DFT results

- AlSb (F-43m) with Ge on 6.25% of the Al sites (1.1×10²¹ cm⁻³), periodic array of neutral dopants, at the undoped r2SCAN+rVV10 lattice, no spin-orbit coupling: r²SCAN (remark: not checked against measurements; one dopant per cell can't show mixed charge states) free carriers per dopant in the host bands 0.00
- monoclinic zirconium dioxide, Fe_Zr defect, spin-polarized, total moment 5 μB at charge state -1 and 4 μB at charge state -2: DD-r2SCAN + one-dimensional multiphonon theory with HSE06 coupling (remark: from an extrapolated curve; such values missed their lab check badly, and real capture can be far faster) direct nonradiative multiphonon electron capture cross section at room temperature, initial charge state -1 5.3e-21 cm²
- YAG garnet, Re_Al defect, substitutional site 16a, coordination number 6 with O ligands, mean bond length at the site 1.92 Å: DD-RSH-CAM (remark: spin-orbit coupling matters here, and is left out; less sure for a partly filled d or f shell; the carriers may be the host's own; a charge may not be stable; the host's gap may be too wide) charge-state transition level (+4/+3) referenced to the VBM 1.15 eV, charge-state transition level (+4/+3) under the CBM 6.93 eV
- α-cristobalite SiO2(101) terminated by 4.9 non-geminal single silanol groups per nm², reaction O-Y(C5H5)2* + O3 → O-Y(C5H5)(C5H5O3)* (oxidant's insertion; following O-H* + YCp3 → O-Y(C5H5)2* + CpH; the grafted Y is bonded to one O and one OH of the surface), slab model with a 1.63 nm² lateral cell: r2SCAN+rVV10 (remark: not checked against measurements) E_ads before reaction (negative = bound) -0.62 eV, reaction energy from separated reactants to product -1.17 eV
- amorphous mixed oxide of indium, gallium and zinc in the atomic proportions 10:1:1, In atom (bonded to 4 O; 3.67 Å from the defect) at an O vacancy with one H 3.1 Å away (charge -1; as H on metal; the missing O was bonded to 4 In; the metals nearest to the vacant site are In at 1.7 Å, In at 1.9 Å, In at 2.2 Å, In at 3.1 Å and In at 3.7 Å): r²SCAN (remark: not checked against measurements; a learned potential made the glass; it may ionize in a larger cell; metals trap two of the electrons, and in HSE06 such forms are almost never as stable as charge +1; without the cell's charged background, about 0.2 eV higher per unit of positive charge; with the core hole its sign may differ) ΔEB(In 1s, initial state) with respect to the pristine-film In average 0.15 eV, initial-state contribution to the In 1s binding energy shift, referenced to the same atom with no defect present 0.10 eV
- Mo((CH3)3CN)2(N(CH3)2)2* → Mo((CH3)3CN)2(CH3NCH2)(N(CH3)2)* + H* step on Mo(110) with a preadsorbed CO layer of 4.6 nm⁻², slab area 1.75 × 10⁻¹⁴ cm² per cell: harmonic transition-state theory on RPBE//rev-vdW-DF2 (remark: any barrier to entering the layer is left out; may be too fast, as any rise to the separated fragments isn't counted) log10 of the reactive sticking coefficient at 300 °C, neglecting site blocking by the layer -13.1
- gallium arsenide (F-43m), Li interstitial at the (111) coherent twin boundary, rotational twin, q = +1, referenced to its lowest-energy bulk site on the polar fault's low-energy side: r2SCAN (VASP) (remark: not checked against measurements; uncertain by about 0.005 eV from the potential step across the fault) site energy at 3.7 Å from the fault center toward the cation face, next to 4 As -0.009 eV, site energy at 6.2 Å from the fault center toward the cation face, next to 4 Ga and 6 As 0.139 eV, E_site (7.0 Å from the fault midplane toward the anion face, neighbors: 4 Ga + 6 As) 0.140 eV
- Ga2O3 glass, one Ar atom, energetically preferred site in one glass model, centered 1.49 Å from the nearest atom of the unperturbed network, closest approach Ar–O at 2.67 Å, guest at rest: r2SCAN+rVV10 (remark: a learned potential made the glass; bonds of the glass change) highest harmonic frequency from the guest-only partial Hessian 240 cm-1, ω_harm of the guest (2nd highest mode, fixed host) 150 cm-1, 3rd highest harmonic normal-mode frequency of the gas species with the glass network fixed 130 cm-1
- F-43m GaAs host with calcium incorporated at 3.12% of the gallium lattice positions (6.9×10²⁰ cm⁻³), neutral dopants in a periodic supercell, undoped r2SCAN lattice parameters, without SOC: LAK on r2SCAN geometries (remark: the same calculation in HSE06 missed its lab check) ΔEBM (pristine host, rigid-band model, equal hole density) 0.415 eV, rigid-band optical mass of the undoped host at the same hole density 0.426 mₑ, unscreened plasma energy of the undoped host in the rigid-band approximation at the same hole concentration 1.49 eV
- a Ge dangling bond (backed by three O) with added H near the interface of GeO2 on Ge(001), 3.6 Å into the amorphous GeO2 from interface 2: HISS (remark: one site in one model; shallow levels aren't counted; a lower structure may be missing) stable charge state throughout the Ge band gap 0.00 e
- CF2C(O)CC(CF3)O* → CF2C(O)CC(CF2)O* + F* on η2-CuAl(001) (Al/Cu-terminated, axis convention b < c < a): RPBE//rev-vdW-DF2 activation energy from the adsorbed reactant 0.68 eV
- SiH3SiHSiH3 adsorbed on Si-terminated PtSi(011) (axes b < a < c) precovered with 3.8 CH3 per nm², slab area 1.58 × 10⁻¹⁴ cm² per cell: RPBE//rev-vdW-DF2 (remark: the same calculation in rev-vdW-DF2 missed its lab check on clean surfaces) formation energy referenced to gas-phase SiH4 and H2 -0.07 eV, change in adsorption energy relative to the clean surface (positive = weaker binding) 0.28 eV
- oxygen vacancy (V_O) in the vicinity of the HfSiO4/Si(001) interface, d = 5.6 Å into a-HfSiO4 from interface #1, Si(001) (upper face)/HfSiO4, site CN = 1 (Hf) + 1 (Si): HSE06 (remark: one site in one model; shallow levels aren't counted) stable charge state throughout the Si band gap 0.00 e
- wurtzite zinc oxide (P6_3mc), Vac_O-S_O pair, ground-state configuration along the migration path: PBEsol (remark: a rival form or path lies close; not checked against measurements) Ω_rel for q = +2 with EF at the valence-band maximum 25.3 Å³, relaxation volume of the defect with charge +2, electron chemical potential at the CBM 28.5 Å³
- SiBr3N(CH3)2* → SiBr2N(CH3)2* + Br* on Si-terminated HfSi(210) (b < c < a): rev-vdW-DF2 (remark: the saddle is mainly another motion than the bond's breaking) r(Si···Br) of the scissile bond in the transition structure 2.26 angstrom, ν‡ (magnitude of the imaginary frequency, fixed slab) 41 cm-1, net QTAIM charge on the adsorbate in the transition state -0.26 e, zero-point energy correction to the forward activation energy 0.02 eV
- bulk SnF4 (I4/mmm), etch reaction SnF4(s) + CH3COOH(g) → SnF3(CH3COO)(g) + HF(g): r2SCAN+rVV10 overall energy of reaction per atom etched 1.77 eV
- gaseous Sb(NHMe)3, name: tris(methylamido)antimony: ωB97X-D3(BJ) shortest central atom–ligand distance d(Sb–N) 2.011 angstrom, center-to-ligand d_max(Sb–N) 2.023 angstrom, smallest N–Sb–N bond angle 88 °, maximum N–Sb–N valence angle 105 °
- tantalum (Im-3m), migration of the phosphorus interstitial, at 1 bar P2, assuming a dilute solution and no compound formation: RPBE + harmonic transition-state theory on rescaled r2SCAN geometries and vibrations (remark: not checked against measurements) common logarithm of the permeability coefficient in atoms per metre per second at 400 °C 13.3, common logarithm of the permeability coefficient in atoms per metre per second at 800 °C 15.1
- monoclinic HfO2 (P21/c), Sc on Hf's site next to Ti on Hf's site, charge 0, spin 1/2, about C1 symmetry, nucleus: Ti with 7 O at 1.82 to 2.36 Å, part of the defect, 4.23 Å from the atom with the most spin: DD-PBE0 on HSE06 geometries (remark: transition-metal guests' couplings missed their lab check; a lower, rearranged state exists) A_iso(⁴⁷Ti) -0.02 MHz, dipolar hyperfine constant T for ⁴⁷Ti (A∥ = a_iso + 2T) -0.04 MHz
- interstitial O near the interface of SiO2 on Si0.75Ge0.25(110) strained to Si, 0.6 Å into the Si0.75Ge0.25 from interface 1, bonded to 2 Si at charge 0, Fermi level at the VBM of Si0.75Ge0.25, against O2 molecules: HSE06 (remark: one site in one model; not checked against measurements) ΔHf (q = 0) -2.94 eV
- silicon (Fd-3m), substitutional Ir on the Si site at the interstitial-type Frank partial dislocation, Burgers vector 1/3⟨111⟩, line along ⟨110⟩, fault plane (111), core structure: 5/7 ring, with every atom fourfold, one defect per 15.4 Å of line: HSE06 on r2SCAN geometries (remark: not checked against measurements) thermodynamically stable defect charge state at the core, midgap Fermi level -1 e, ground-state charge of the defect in bulk material away from the dislocation, EF at the middle of the band gap 1 e, +1/0 charge-state transition energy at the dislocation core, referenced to the bulk valence band edge 0.44 eV, 0/-1 charge-state transition energy at the dislocation core, referenced to the bulk valence band edge 0.51 eV, +1/0 charge-state transition energy in the bulk crystal, away from the dislocation, referenced to the bulk valence band edge 0.61 eV, 0/-1 charge-state transition energy in the bulk crystal, away from the dislocation, referenced to the bulk valence band edge 0.93 eV
- Y-substituted wurtzite ZnO (cation-site fraction 8.33%) with compensating cation vacancies (cation-site fraction 4.17%), stress-free, Zn42Y4O48 SQS supercell, one configuration: r2SCAN+rVV10 average bond distance of Y to its bonded neighbors 2.210 angstrom, average bond distance of O to its bonded neighbors 1.980 angstrom
- 3C-SiC (F-43m), Zn on Si's site, 3C polytype, charge 0, spin 1, about C3v symmetry, nucleus: Zn with 4 C at 1.96 to 2.09 Å, part of the defect, 2.08 Å from the atom with the most spin: PBEsol on HSE06 geometries ⁶⁷Zn quadrupolar coupling constant CQ -36.6 MHz, atomic spin population (Voronoi partitioning) 0.151 electrons
- amorphous mixed oxide of indium, gallium and zinc in the atomic proportions 5:1:6, O atom (bonded to 2 In and 2 Zn; 3.66 Å from the defect) at an O vacancy holding two H (charge 0; as one H on metal and a hydroxyl; the missing O was bonded to 2 In and 1 Ga; nearest metals Ga at 1.9 Å, In at 2.3 Å, In at 2.5 Å, Zn at 3.2 Å and Zn at 3.8 Å): LAK on r2SCAN geometries (remark: such values missed their lab check; a learned potential made the glass; it may ionize in a larger cell) nuclear quadrupole coupling constant C_Q of ¹⁷O -2.27 MHz
- indium zinc oxide (amorphous, 5 In per 1 Zn), O atom (bonded to 3 In and 1 Zn at 1.94 to 2.52 Å), melt-quench model no. 6, without defects: r2SCAN with semicore states (remark: such values missed their lab check; a learned potential made the glass) nuclear quadrupole coupling constant C_Q of ¹⁷O 1.98 MHz
- gold (Fm-3m), H interstitial at the (111) coherent twin boundary, most favorable bulk site taken as the zero of energy: PBEsol on rescaled r2SCAN geometries (VASP) (remark: not checked against measurements) relative energy of the site adjacent to 4 gold atoms at a distance of 1.8 Å from the middle of the fault -0.039 eV
- a bilayer of GaSe-type Ga2SSe (Se-Ga-Ga-S from the bottom) on ZrS2 with its upper layer shifted 5/12 of the cell's long diagonal from AbC CaaC stacking, sites lettered from the bottom, anions in capitals, strained to a common lattice, AbC AbbA is at 1/3: r2SCAN+rVV10 (remark: not checked against measurements) energy relative to AbC AbbA stacking 9.35 meV per unit cell, interlayer distance between facing atomic planes 3.196 angstrom, potential step ΔV (upper minus lower vacuum) -128.8 mV
- fluorine loss from adsorbed MoF5 (MoF5* → MoF4* + F*) on the Mo/Si-terminated (110) slab of tetragonal MoSi2: RPBE//rev-vdW-DF2 (remark: this method puts whole depositions too far uphill) reaction energy with each species adsorbed separately -0.63 eV
- Hf0.5Zr0.5O2 (polar orthorhombic, No. 29) doped with La on 12.5% of cation sites and F on 6.25% of anion sites, fully relaxed, one Hf14Zr14La4O60F4 special quasirandom structure (SQS), single-domain, x_1 along the long axis and x_3 along P, with P referenced to fluorite: r²SCAN (remark: not checked against measurements) stiffness tensor element c11 289 GPa, stiffness tensor element c22 349 GPa, stiffness tensor element c33 359 GPa, stiffness tensor element c23 132 GPa, stiffness tensor element c13 100 GPa, stiffness tensor element c12 118 GPa
- Ir(111) with one fcc-bound O atom per four top-layer Ir atoms (2×2 periodicity), surface Ir atom (bonded to 9 Ir, and to Cl of the adsorbate; 1.2 Å below the adsorbate-free surface's top heavy atom) beside intact adsorbed SiMe2Cl2, at a coverage of 0.98/nm²: r2SCAN ΔSCF on r2SCAN+rVV10 geometries (remark: its lab check passed, but had no case like this; at best metastable, as a reacted form is lower) EB(Ir 4f7/2) (EF = 0, calibrated to one experimental line) 60.31 eV, EB(Ir 4f7/2) − EB(substrate Ir 4f7/2) -0.49 eV, Ir 4f7/2 core-level shift excluding final-state screening, relative to the same line of the substrate -0.50 eV, Ir 4f7/2 final-state shift vs. the substrate line 0.01 eV
- bare Rh(111), band of the antisymmetric Rh-O stretch of O bonded to C and three Rh (mixed with the skeletal bend at Rh bonded to O and 9 Rh; the lower in wavenumber of 2 such; one mode per cell) at the reacting site before the step OMe* + H* → MeOH (earlier: MeOH dissociates at a bond to H), 1.0 nm² cell: r2SCAN+rVV10 (remark: not checked against measurements) IIR per cell (E ⊥ surface) 0.0 km/mol
- indium zinc oxide (amorphous, 2 In per 1 Zn), O atom (bonded to 1 In and 2 Zn; 3.71 Å from the defect) at interstitial H (charge -1; as a hydroxyl; nearest metals Zn at 2.4 Å, In at 2.8 Å, In at 2.9 Å, In at 3.0 Å and In at 3.1 Å): r²SCAN (remark: not checked against measurements; a learned potential made the glass; metals trap two of the electrons, and in HSE06 such forms are almost never as stable as charge +1; without the cell's charged background, about 0.2 eV higher per unit of positive charge; with the core hole its sign may differ) ΔEB(O 1s, initial state) with respect to the pristine-film O average -0.19 eV, initial-state contribution to the O 1s binding energy shift, referenced to the same atom with no defect present 0.06 eV